ordered NiGe0.5Si0.5 (space group Pmc2_1, #26) / PET-OMat-S (machine-learned potential) / lowest optical phonon frequency at Γ (imaginary shown as negative): 121.3 cm-1
TaNbRu2 (space group P4/mmm) / PET-MAD-S 1.6 (machine-learned potential) / lowest optical phonon frequency at Γ (imaginary shown as negative): 90.00 cm-1